DFT results

DD-RSH-CAM gives Li2CdSiS2Se2 (Pm) a median energy of the optical transitions of 7.976 eV.
DFT-PBEsol predicts that ZnGeP2 (Pmm2) has a median energy of the optical transitions of 3.865 eV and an energy relative to the I-42d order of 25.07 meV/atom.
LAK predicts that IrSbTe (Pmn2₁, #31) has a median energy of the optical transitions of 3.348 eV.
DFT-r2SCAN gives Pb₄GeS₅ (I4, #79) (biaxially strained by -1.6% in the (001) plane) a median energy of the optical transitions of 3.217 eV, an energy relative to the unstrained cell of 6.363 meV/atom and a mean in-plane stress, positive in tension of -2.436 GPa.
HSE06+BSE gives silver aluminum oxide (P6₃/mmc, #194) (biaxially strained by +2.4% in the (112̄0) plane) a median energy of the optical transitions of 5.021 eV.
DFT-PBEsol gives ZrHf₂Pb₂O₈ (C2/m, #12) (under 20 GPa pressure) a median energy of the optical transitions of 7.256 eV.
TASK predicts that 4H-tin(IV) sulfide (under 8 GPa pressure) has a median energy of the optical transitions of 6.607 eV.
DFT-PBEsol gives TiPbGeO₅ (C2/c, #15) a median energy of the optical transitions of 5.798 eV.
DFT-PBEsol gives Mg2PbZnTe4 (Pm) (+1.5% uniaxial strain along [100], other dimensions held) a median energy of the optical transitions of 3.729 eV, an energy relative to the unstrained cell of 0.869 meV/atom and a uniaxial stress, positive in tension of 0.594 GPa.
DFT-PBEsol gives filled beta-cristobalite-type TaCsN₂ a median energy of the optical transitions of 4.716 eV, a shear modulus (Hill average) of 32.34 GPa, a Young's modulus (Hill average) of 88.29 GPa, an elastic constant C11 of 136.5 GPa and an elastic constant C12 of 95.51 GPa.
revTPSS gives InAl3As3P (Amm2) a median energy of the optical transitions of 4.342 eV.
DFT-PBEsol predicts that Fe₃TiHfAs₂ (R3m, #160) has a median energy of the optical transitions of 2.156 eV.
r2SCAN+D3(BJ) gives TiSeS₄ (P2/m, #10) a median energy of the optical transitions of 2.341 eV.
mBJ gives lanthanum yttrium oxide (Pm3̄m, #221) a median energy of the optical transitions of 6.359 eV.
DFT-PBEsol gives Zn₂BaAs₂ (P3̄m1, #164) (biaxially strained by -2% in the (0001) plane) a median energy of the optical transitions of 2.923 eV, an energy relative to the unstrained cell of 7.994 meV/atom and a mean in-plane stress, positive in tension of -2.697 GPa.
M11-L gives AlTlPo₂ (I4/mcm, #140) a median energy of the optical transitions of 3.886 eV.
DFT-PBEsol predicts that CsScSe₂O₈ (P3̄m1, #164) has a median energy of the optical transitions of 9.203 eV.
WC gives CaBaNH (P6₃mc, #186) a median energy of the optical transitions of 4.205 eV.
DFT-PBEsol predicts that orthorhombic-II hafnia (uniaxial strain ∥ [010]: +1%) has a median energy of the optical transitions of 8.752 eV, an energy relative to the unstrained cell of 0.778 meV/atom and a uniaxial stress, positive in tension of 2.858 GPa.
DFT-PBEsol predicts that Mg2InSbO6 (R3) (+2% uniaxial strain along [0001], other dimensions held) has a median energy of the optical transitions of 8.375 eV, an energy relative to the unstrained cell of 3.147 meV/atom and a uniaxial stress, positive in tension of 4.885 GPa.
mTASK gives Si3GeC6 (Cm) (+2.4% uniaxial strain along [100]) a median energy of the optical transitions of 8.145 eV.
G0W0+BSE gives wolframite-type indium niobate a median energy of the optical transitions of 8.182 eV.
v2-sregTM predicts that wurtzite gallium(III) arsenide (P6₃mc, #186) (sheared by +3.6% between the [0001] and [11̄00] axes) has a median energy of the optical transitions of 3.892 eV.
DFT-PBEsol predicts that Sr₃GeO (Pnma, #62) has a median energy of the optical transitions of 1.860 eV.